Calculated properties

Crystal; Symmetry; System; Functional; Remark; Result
GaSbSe4; P-42c; -; TPSSh; -; calculated lowest direct bandgap 2.254 eV
stannite silver zinc tin sulfide; -; -1% biaxial strain in the (110) plane; HSE06 hybrid DFT; -; lowest zone-center optical phonon frequency (negative if imaginary) 48.75 1/cm
TaRhAgCu; No. 216; -; DFT (PBEsol); doubtful: the cell is unstable against strain in DFT; "C11 179.6 GPa; C12 216.8 GPa; C44 64.69 GPa"
Rb2NaZnF6; No. 225; -; HSE06 hybrid DFT; without LO-TO splitting; highest optical phonon frequency at Γ 458 1/cm